Q: What does r2SCAN+SOC give for the (110) facet of Zr2NbRh (space group P4/mmm, No. 123) (9.3 Å thick film)?
A: The surface energy is 1.86 J m⁻².

Q: What does HSEsol give for a neutral B interstitial defect in PdCu4 (space group C2/m, No. 12) (supercell of 30 atoms)?
A: The average DOS within approximately ±0.4 eV of the Fermi level is 0.243 states/eV per atom.

Q: What does r2SCAN meta-GGA give for Zn substituting for Fe (next to 8 Fe) in Fe3Al (space group Fm-3m) (1 in 24)?
A: The average DOS within approximately ±0.4 eV of the Fermi level is 0.748 states/eV per atom, the degree of spin polarisation around EF is -53.80 % and the largest local magnetic moment (spin contribution) is 2.690 μB.

Task: estimate the DFT (PBEsol) result for CaPtPdGa2 (space group I-4m2, No. 119).
Answer: average DOS within approximately ±0.4 eV of the Fermi level 0.437 states/eV per atom

Q: What does DFT (PBEsol) give for a (10-10) film of Sc3Pt2Ga3 (about 12 Å thick (on the ordered crystal's own axes), with Pd for the outermost Pt)?
A: The workfunction is 3.61 eV.

Q: What does WC give for Ca2MgTl4Al2 (space group C2/m, No. 12)?
A: The formation energy from the elements is -0.20 eV atom⁻¹.

Q: What does r2SCAN+SOC give for Zn substituting for Nb (12-fold site) in Nb3B2 (space group P4/mbm) (1 in 18)?
A: The average DOS within approximately ±0.4 eV of the Fermi level is 0.314 states/eV per atom.

Q: What does r2SCAN meta-GGA give for the (110) facet of MoFe4 (space group I4/m, No. 87) (13.5 Å thick film) (remark: doubtful: it includes the strain energy of another functional's geometry)?
A: The surface energy is 2.83 J m⁻².

Q: What does r2SCAN meta-GGA give for Cd substituting for Al in V2Ir3Al (space group P4/mmm) (1 in 4) (remark: doubtful)?
A: The substitutional energy is 2.95 eV.

Q: What does PBEsol+DMFT give for a Cu dopant on a Si site in sinoite (Si2N2O) (1/16 substitution)?
A: The largest lasting magnetic moment of any d shell in the paramagnetic regime is 0.096 μB and the highest instantaneous on-site magnetic moment of the d electrons is 0.595 μB.

Q: What does r2SCAN meta-GGA give for a Zn dopant on a Cu site in Rh2Cu (space group P-3m1, No. 164) (1/9 substitution)?
A: The average DOS within approximately ±0.4 eV of the Fermi level is 1.141 states/eV per atom.

Task: estimate the r2SCAN+SOC result for La12PdAuIn4 (space group P-62m, No. 189).
Answer: average DOS within approximately ±0.4 eV of the Fermi level 1.164 states/eV per atom

Q: What does AM05 give for a neutral F interstitial in Sr2AgAuO4 (space group C2/m) (24-atom cell) (remark: doubtful)?
A: The total magnetic moment per cell is 0.284 μB and the largest local magnetic moment (spin contribution) is 0.036 μB.

Task: estimate the HSE06 hybrid DFT result for the (10-10) facet of Sc2Zn3Al (space group P63/mmc, No. 194) (13.6 Å thick film).
Answer: average DOS within approximately ±0.2 eV of the Fermi level 0.641 states/eV per atom

Task: estimate the MACE-MPA-0 (machine-learned potential) result for Ga4NP2Sb (space group P3m1, No. 156).
Answer: Hill shear modulus 22.29 GPa, Hill-averaged Young's modulus 59.52 GPa, C11 75.59 GPa, C12 42.50 GPa, C13 48.11 GPa and C33 133.9 GPa

Q: What does DFT (PBEsol) give for the (11-20) facet of Hf2CSb (space group P63/mmc, No. 194) (8.4 Å thick film)?
A: The calculated electronic band gap is 0.00 eV.

Q: What does r2SCAN meta-GGA give for a (10-10) film of RuCoCu (about 9 Å thick) (remark: doubtful)?
A: The workfunction is 4.56 eV.

Task: estimate the MACE-MPA-0 (machine-learned potential) result for the (100) surface of Pd3Zn2O8 (space group C2/m) (9.4 Å film).
Answer: surface energy 0.29 J m⁻²

Task: estimate the DFT-LDA result for MgNi6Ge6 (space group P6/mmm, No. 191).
Answer: average DOS within approximately ±0.4 eV of the Fermi level 0.480 states/eV per atom

Q: What does HSE06 hybrid DFT give for a Si dopant on a Ga site (site 3 of 3) in Ga3AlP2As2 (space group Pm, No. 6) (16.7% Si-doped)?
A: The calculated largest energy gap near the Fermi level is 1.614 eV and the calculated ε(lowest unoccupied) − ε(highest occupied) is 0.000 eV.

Task: estimate the rVV10 result for a 2D form of orthorhombic WTe2 (2 ML).
Answer: cleavage energy Ecl 0.44 J m⁻²

Q: What does r2SCAN+D3(BJ)-ATM give for a 2D form of W3Mo2S5Se5 (space group Cm, No. 8) (1 monolayer)?
A: The cleavage energy Ecl is 0.32 J m⁻².

Task: estimate the vdW-DF3-opt1 result for the (100) surface of TiTa2W8 (space group C2/m) (15.6 Å film).
Answer: average DOS within approximately ±0.2 eV of the Fermi level 0.741 states/eV per atom

Task: estimate the DFT (PBEsol) result for NaPb4B3N6 (space group Im-3m).
Answer: highest zone-center phonon frequency of the computed cell 1642 cm^-1, Poisson's ratio νH in the Hill approximation 0.314, polycrystalline longitudinal sound velocity 4.139 km s⁻¹, transverse elastic wave velocity in the polycrystal 2.157 km s⁻¹ and ΘD (elastic) 290.3 K